Calculated properties

When Bi2Sb2Se3Te3 [Pm] (sheared by +3% between the [100] and [010] axes) is calculated with LDA, the energy relative to the unstrained cell is 2.633 meV/atom and the shear stress is 0.959 GPa.

We ran PET-OMat-S (machine-learned potential) on Ba2Mn2Sb3Bi [I4mm] (ε_biax = -1.5% in the (001) plane) and found that its energy relative to the unstrained cell is 2.347 meV/atom and its mean in-plane stress, positive in tension is -0.831 GPa.

When Zn5SSe3Te [Imm2] (ε_biax = +1.6% in the (001) plane) is calculated with PET-OMAD-S (machine-learned potential), the energy relative to the unstrained cell is 2.647 meV/atom and the mean in-plane stress, positive in tension is 1.155 GPa.

When CaMgNH [I41md] (ε_biax = +1.5% in the (100) plane) is calculated with PET-OMAD-S+D3(BJ) (machine-learned potential), the energy relative to the unstrained cell is 2.591 meV/atom and the mean in-plane stress, positive in tension is 2.126 GPa.

We ran PBEsol on AgLiTaNbO6 [R3] (under uniaxial strain of -1% in the [0001] direction) (remark: doubtful: it includes the strain energy of another functional's geometry) and found that its energy relative to the unstrained cell is -1.179 meV/atom.

We ran PET-OMat-S (machine-learned potential) on IrPtGeSi [Pm] (+1% biaxial strain in the (010) plane) and found that its energy relative to the unstrained cell is 2.034 meV/atom and its mean in-plane stress, positive in tension is 2.026 GPa.

We ran PET-OMat-S (machine-learned potential) on ilmenite-type manganese metastannate (ε_biax = +3% in the (0001) plane) and found that its energy relative to the unstrained cell is 19.79 meV/atom and its mean in-plane stress, positive in tension is 8.306 GPa.

When Li5HfP3 [C2/c] (-2.4% biaxial strain parallel to (001), zero out-of-plane strain) is calculated with PBE, the energy relative to the unstrained cell is 7.830 meV/atom and the mean in-plane stress, positive in tension is -3.030 GPa.

We ran r2SCAN+D3(BJ) on In6TeSe2S3 [Cm] (under uniaxial strain of -2.4% in the [100] direction) (remark: doubtful: it includes the strain energy of another functional's geometry) and found that its energy relative to the unstrained cell is 2.495 meV/atom.

We ran PET-OMAD-S (machine-learned potential) on Cu6GaSn [Pmm2] (ε_biax = -0.8% in the (001) plane) and found that its energy relative to the unstrained cell is 0.793 meV/atom and its mean in-plane stress, positive in tension is -1.258 GPa.

When GeSi3O8 [C2/m] (ε_biax = +1.6% in the (001) plane) is calculated with PBEsol (remark: doubtful), the energy relative to the unstrained cell is 6.638 meV/atom.

We ran Stillinger-Weber (force field) on Zn7S4Se3 [R3m] (ε_biax = +0.75% in the (0001) plane) and found that its energy relative to the unstrained cell is 0.984 meV/atom and its mean in-plane stress, positive in tension is 0.990 GPa.

When Ti2CuAl3 [Cm] (ε_biax = +0.75% in the (010) plane) is calculated with MACE-MPA-0 (machine-learned potential), the energy relative to the unstrained cell is 0.757 meV/atom and the mean in-plane stress, positive in tension is 1.044 GPa.

We ran PBE on cobalt(II,III) oxide (Co3O4) [Fd-3m] (+1.5% [001] uniaxial strain, lateral dimensions fixed) (remark: doubtful) and found that its energy relative to the unstrained cell is 1.473 meV/atom and its uniaxial stress, positive in tension is 4.023 GPa.

When Sn2STe [Cm] (under uniaxial strain of -2% in the [100] direction) is calculated with PBEsol, the energy relative to the unstrained cell is 1.889 meV/atom and the uniaxial stress, positive in tension is -1.111 GPa.

We ran MACE-MPA-0 (machine-learned potential) on TiIrO4 [Pmmm] (+2% uniaxial strain along [010], other dimensions held) and found that its energy relative to the unstrained cell is 5.079 meV/atom and its uniaxial stress, positive in tension is 7.230 GPa.